DFT results

ZrTaO4 (#14) was studied in r²SCAN, where its percent change in lattice parameter a per 1% change in volume equals 0.35, its Δb/b (%) per 1% ΔV/V equals 0.42 and its relative change in cell parameter c (%) for a relative volume change of 1% equals 0.27.

Within r2SCAN+U, ferrobustamite (Ca5FeSi6O18) is found to have a percent change in lattice parameter a per 1% change in volume of 0.24, a Δb/b (%) per 1% ΔV/V of 0.37 and a relative change in cell parameter c (%) for a relative volume change of 1% of 0.39.

Within r2SCAN+rVV10, Mn2Ga2S5 (#164) is found to have a percent change in lattice parameter a per 1% change in volume of 0.21 and a relative change in cell parameter c (%) for a relative volume change of 1% of 0.59.

Within r²SCAN, V6Si5 (Ibam) is found to have a percent change in lattice parameter a per 1% change in volume of 0.32, a Δb/b (%) per 1% ΔV/V of 0.31 and a relative change in cell parameter c (%) for a relative volume change of 1% of 0.37.

Within r2SCAN+rVV10, ordered Mg0.2Cd0.8S (#160) is found to have a percent change in lattice parameter a per 1% change in volume of 0.34 and a relative change in cell parameter c (%) for a relative volume change of 1% of 0.33.

1T-silicon ditelluride (#164) was studied in r2SCAN+rVV10, where its percent change in lattice parameter a per 1% change in volume equals 0.12 and its relative change in cell parameter c (%) for a relative volume change of 1% equals 0.76.

Within r²SCAN, ScHf5N6 (C2/m) is found to have a percent change in lattice parameter a per 1% change in volume of 0.33, a Δb/b (%) per 1% ΔV/V of 0.34 and a relative change in cell parameter c (%) for a relative volume change of 1% of 0.33.

Within r²SCAN, AgCoS2 (#166) is found to have a percent change in lattice parameter a per 1% change in volume of 0.41 and a relative change in cell parameter c (%) for a relative volume change of 1% of 0.19.

Within r²SCAN, CaMg3Si4O12 (#5) is found to have a percent change in lattice parameter a per 1% change in volume of 0.35, a Δb/b (%) per 1% ΔV/V of 0.42 and a relative change in cell parameter c (%) for a relative volume change of 1% of 0.40.

Within r²SCAN, Y6N5 (#12) is found to have a percent change in lattice parameter a per 1% change in volume of 0.34, a Δb/b (%) per 1% ΔV/V of 0.34 and a relative change in cell parameter c (%) for a relative volume change of 1% of 0.33.

Within r²SCAN, HfSiO4 (I41/amd) is found to have a percent change in lattice parameter a per 1% change in volume of 0.39 and a relative change in cell parameter c (%) for a relative volume change of 1% of 0.22.

Within r2SCAN+U, Ba3Cr2MoO9 (#194) is found to have a percent change in lattice parameter a per 1% change in volume of 0.35 and a relative change in cell parameter c (%) for a relative volume change of 1% of 0.31.